Simulation summary

Calculations on Y3Lu3Ru4Ni2 (I4/mmm) with vdW-DF2 (remark: doubtful: it includes the strain energy of another functional's geometry) yield an energy of mixing from Y3Ru2Ni and Lu3Ru2Ni in the P4/mmm structure of 3.426 meV/atom.